{"formula": "In0.3125Ga0.6875As/In0.5Al0.5As on InP(001)", "xc": "HSE06 + spin-orbit coupling", "electron barrier from the first layer into the second [eV]": 0.488, "hole barrier from the first layer into the second [eV]": 0.353, "calculated first layer's gap [eV]": 0.589, "calculated second layer's gap [eV]": 1.43}
{"formula": "junction between β-Al0.5In0.25Ga1.25O3 and β-In0.5Al0.5GaO3 grown on β-In0.25Ga1.75O3(010)", "xc": "a dielectric-dependent hybrid + spin-orbit coupling", "electron barrier from the first layer into the second [eV]": -0.270, "calculated first layer's gap [eV]": 5.07, "calculated second layer's gap [eV]": 4.69}
{"formula": "junction between In0.9375Ga0.0625As0.9375Sb0.0625 and In0.75Al0.25As0.8125Sb0.1875 grown on InAs(001)", "xc": "HSE06 + spin-orbit coupling", "electron barrier from the first layer into the second [eV]": 0.347, "hole barrier from the first layer into the second [eV]": -0.00675, "calculated first layer's gap [eV]": 0.202, "calculated second layer's gap [eV]": 0.542}
{"formula": "GaAs0.25P0.75/In0.375Al0.625P on GaAs0.25P0.75(001)", "xc": "HSE06 + spin-orbit coupling", "electron barrier from the first layer into the second [eV]": -0.435, "hole barrier from the first layer into the second [eV]": 0.385, "calculated first layer's gap [eV]": 2.09, "calculated second layer's gap [eV]": 2.04}
{"formula": "junction between Zn0.25Cd0.5Mg0.25Se and CdSe0.3125S0.6875 grown on CdSe0.3125S0.6875(001)", "xc": "HSE06 + spin-orbit coupling", "electron barrier from the first layer into the second [eV]": -0.342, "hole barrier from the first layer into the second [eV]": 0.126, "calculated first layer's gap [eV]": 2.02, "calculated second layer's gap [eV]": 1.80}
{"formula": "junction between In0.3125Ga0.6875As0.25Sb0.75 and GaSb0.6875As0.3125 grown on GaSb(001)", "xc": "HSE06 + spin-orbit coupling", "electron barrier from the first layer into the second [eV]": 0.0184, "hole barrier from the first layer into the second [eV]": -0.0308, "calculated first layer's gap [eV]": 0.313, "calculated second layer's gap [eV]": 0.300}
{"formula": "junction between In0.1875Al0.375Ga0.4375N and GaN grown on GaN(10−10)", "xc": "HSE06 + spin-orbit coupling", "electron barrier from the first layer into the second [eV]": 0.103, "calculated first layer's gap [eV]": 3.22, "calculated second layer's gap [eV]": 3.22}
{"formula": "junction between Al0.625Ga0.375As0.3125P0.6875 and GaP0.4375As0.5625 grown on GaAs0.9375Sb0.0625(001)", "xc": "HSE06 + spin-orbit coupling", "electron barrier from the first layer into the second [eV]": 0.228, "hole barrier from the first layer into the second [eV]": -0.430, "calculated first layer's gap [eV]": 1.79, "calculated second layer's gap [eV]": 1.59}
{"formula": "InAs0.875P0.125/In0.375Al0.125Ga0.5As on InAs0.375P0.625(001)", "xc": "HSE06 + spin-orbit coupling", "electron barrier from the first layer into the second [eV]": 0.253, "hole barrier from the first layer into the second [eV]": -0.0124, "calculated first layer's gap [eV]": 0.438, "calculated second layer's gap [eV]": 0.679}
{"formula": "junction between Al0.875Ga0.125As0.1875P0.6875Sb0.125 and Al0.5Ga0.5As0.0625P0.9375 grown on AlAs0.4375P0.5625(001)", "xc": "HSE06 + spin-orbit coupling", "electron barrier from the first layer into the second [eV]": 0.0765, "hole barrier from the first layer into the second [eV]": 0.229, "calculated first layer's gap [eV]": 1.70, "calculated second layer's gap [eV]": 2.01}
{"formula": "junction between In0.25Al0.1875Ga0.5625As and Al0.625Ga0.375As0.9375Sb0.0625 grown on GaAs(001)", "xc": "HSE06 + spin-orbit coupling", "electron barrier from the first layer into the second [eV]": 0.307, "hole barrier from the first layer into the second [eV]": 0.210, "calculated first layer's gap [eV]": 1.26, "calculated second layer's gap [eV]": 1.78}
{"formula": "junction between Al0.3125Ga0.6875As0.9375Sb0.0625 and Ga0.375In0.625As grown on InP(001)", "xc": "HSE06 + spin-orbit coupling", "electron barrier from the first layer into the second [eV]": -0.547, "hole barrier from the first layer into the second [eV]": 0.0400, "calculated first layer's gap [eV]": 1.04, "calculated second layer's gap [eV]": 0.536}
{"formula": "GaAs0.3125Sb0.6875/Al0.8125Ga0.1875As0.4375Sb0.5625 on GaSb(001)", "xc": "HSE06 + spin-orbit coupling", "electron barrier from the first layer into the second [eV]": 0.504, "hole barrier from the first layer into the second [eV]": 0.431, "calculated first layer's gap [eV]": 0.300, "calculated second layer's gap [eV]": 1.24}
{"formula": "junction between Cd0.625Zn0.375S and ZnSe grown on GaAs(001)", "xc": "HSE06 + spin-orbit coupling", "electron barrier from the first layer into the second [eV]": 0.509, "hole barrier from the first layer into the second [eV]": -0.621, "calculated first layer's gap [eV]": 2.43, "calculated second layer's gap [eV]": 2.32}
{"formula": "junction between Al0.875In0.125N and GaN grown on ZnO(0001)", "xc": "HSE06 + spin-orbit coupling", "electron barrier from the first layer into the second [eV]": -0.699, "calculated first layer's gap [eV]": 4.15, "calculated second layer's gap [eV]": 3.04}
{"formula": "InAs0.75Sb0.25/Al0.0625Ga0.9375Sb on InAs(001)", "xc": "HSE06 + spin-orbit coupling", "electron barrier from the first layer into the second [eV]": 0.875, "hole barrier from the first layer into the second [eV]": -0.286, "calculated first layer's gap [eV]": 0.0625, "calculated second layer's gap [eV]": 0.652}
{"formula": "junction between SrZrO3 and PbTi0.75Zr0.25O3 grown on BiScO3(001)", "xc": "a dielectric-dependent hybrid + spin-orbit coupling", "remark": "this method failed a lab check: barrier for electrons", "electron barrier from the first layer into the second [eV]": -1.98}
{"formula": "junction between InP0.8125As0.1875 and InP grown on InP0.8125As0.1875(001)", "xc": "HSE06 + spin-orbit coupling", "electron barrier from the first layer into the second [eV]": 0.0833, "hole barrier from the first layer into the second [eV]": 0.0798, "calculated first layer's gap [eV]": 1.16, "calculated second layer's gap [eV]": 1.32}
{"formula": "junction between GaSb and AlSb0.5As0.5 grown on GaSb(001)", "xc": "HSE06 + spin-orbit coupling", "electron barrier from the first layer into the second [eV]": 0.116, "hole barrier from the first layer into the second [eV]": 0.614, "calculated first layer's gap [eV]": 0.589, "calculated second layer's gap [eV]": 1.32}
{"formula": "junction between Ga0.875In0.125As and Ga0.125Al0.875As grown on GaAs(001)", "xc": "HSE06 + spin-orbit coupling", "electron barrier from the first layer into the second [eV]": 0.314, "hole barrier from the first layer into the second [eV]": 0.562, "calculated first layer's gap [eV]": 1.09, "calculated second layer's gap [eV]": 1.96}
{"formula": "junction between Ge and GaAs grown on AlAs(110)", "xc": "HSE06 + spin-orbit coupling", "remark": "this method failed a lab check: barrier for electrons", "electron barrier from the first layer into the second [eV]": 0.0146, "observed": "the interface of GaAs with Ge: conduction band offset = 0.15 eV (in size, p-Ge on N,P-GaAs, C-V intercept)"}
{"formula": "junction between Ga0.5In0.5As and In0.1875Al0.0625Ga0.75As grown on InP(001)", "xc": "HSE06 + spin-orbit coupling", "electron barrier from the first layer into the second [eV]": 0.133, "hole barrier from the first layer into the second [eV]": -0.0723, "calculated first layer's gap [eV]": 0.652, "calculated second layer's gap [eV]": 0.712}
{"formula": "junction between Ge0.78125Si0.21875 and Ge grown on Ge0.78125Si0.21875(001)", "xc": "HSE06 + spin-orbit coupling", "electron barrier from the first layer into the second [eV]": 0.000647, "hole barrier from the first layer into the second [eV]": -0.226, "calculated first layer's gap [eV]": 0.933, "calculated second layer's gap [eV]": 0.708}
{"formula": "junction between Ge and Ge0.53125Si0.46875 grown on Si0.25Ge0.75(001)", "xc": "HSE06 + spin-orbit coupling", "electron barrier from the first layer into the second [eV]": -0.261, "hole barrier from the first layer into the second [eV]": 0.393, "calculated first layer's gap [eV]": 0.704, "calculated second layer's gap [eV]": 0.836}